First-principles data

Q: What does DFT (LDA) give for Zr₅C₃Si₂ (R3̄m) (external pressure of 3 GPa)?
A: The change in volume is -1.613 %.